Calculated properties

Compound; Symmetry; Theory; Density of states effective mass for electrons [m_e]; Conduction band effective density of states Nc at 300 K [cm^-3]; Energy distance to the next-lowest conduction band with the same spin orientation [eV]; Energy of the opposite-spin conduction band minimum above the CBM [eV]; Hole mass [m_e]; DOS effective mass m*_DOS (holes) [m_e]
ClGd2IO2; #99; r2SCAN+rVV10; 3.3; 1.5e+20; 0.09; 0.20; 0.88; 2.7
Cs3FeBr5; I4/mcm; r2SCAN+U+rVV10; 8.9; 6.7e+20; 0.00; 1.17; 11; 5.3